Computed values

Sr2TaNO3 (#71), under 8 GPa | GLLB-SC | calculated minimum direct energy gap: 2.084 eV
Mn2SSe (#141) | TM (remark: not the ground state; doubtful: it includes the strain energy of another functional's geometry) | formation energy: -0.48 eV atom⁻¹
In3BN4 (#187) | DFT-r2SCAN | mass density: 6.327 g cm⁻³ | mean nearest-neighbor separation: 1.949 Å | unit-cell edge length a: 3.675 Å | length of lattice vector c: 9.228 Å | mean first-shell distance at the In site: 2.191 Å
PS3F (Pc), +1.2% biaxial strain in the (100) plane | HSE06+D3 | effective mass of electrons: 1.59 m0
Mo5Ni6Al (#71), using the Fe5Ni6Al cell parameters | DFT-PBEsol | mean nearest-neighbor separation: 2.441 Å | mean Mo-site bond distance (CN = 12): 2.494 Å
PdN2F14 (I4/m), +4.5% biaxial strain in the (001) plane | DFT (LDA) | energy difference ΔE with respect to the unstrained lattice: 4.484 meV per atom | average in-plane stress (tensile positive): 1.617 GPa
RbTlSc2Te4 (#187) | SevenNet-0 (machine-learned potential) | incompressibility: 27 GPa
CaCu (P63/mmc), on the lattice of SrCu | DFT-PBEsol | N(E) within ~0.2 eV of EF: 0.619 states/eV per atom | G_Hill: 8.48 GPa | VRH Young's modulus: 20.46 GPa | elastic stiffness constant C11: 48.57 GPa | elastic stiffness constant C12: 19.12 GPa | elastic stiffness constant C13: -1.17 GPa
Sr2Pd2Ag (#71) | rVV10 | calculated band gap Eg: 0.00 eV
CuSn2 (Fm-3m) | DFT-r2SCAN | incompressibility: 72 GPa
HfCdMg2 (#123) | BEEF-vdW | incompressibility: 64 GPa
In7GaSe4S4 (P3m1), +1.5% uniaxial strain along [0001] | rev-vdW-DF2 | effective mass of electrons: 0.12 m0
cubic double perovskite lead scandium tantalate | DFT (LDA) | effective mass of electrons: 0.26 m0
BaCa2Cu2Ga2 (#166) | PET-OMat-S (machine-learned potential) | mean atomic volume: 26.6 Å³/atom
uranium nitride chloride (UNCl) (#129), [001] axis strained uniaxially by +3% | LDA+U | magnetic moment per atom: 0.67 Bohr magnetons per atom
Co4CuIn (#216) | DFT-PBEsol (remark: without LO-TO splitting) | top zone-centre optical mode: 385 1/cm